Simulation summary

Task: estimate the RPBE at r2SCAN's lattice result for the aluminum-lithium pair (Al_Si–Liᵢ) in alpha-quartz silica (space group P3₂21) (charge state 0, C2 symmetry).
Answer: ⟨d(Al–O)⟩ over 4 O neighbors of the defect Al 1.751 angstrom

Task: estimate the r²SCAN result for zinc-site aluminum (AlZn) in IGZO (InGaZnO₄) (space group P2/m) (row-type Ga/Zn arrangement, net charge: +1, defect symmetry: Cs).
Answer: ⟨d(Al–O)⟩ over 4 O neighbors of the defect Al 1.814 angstrom and net integrated spin magnetization 0 μB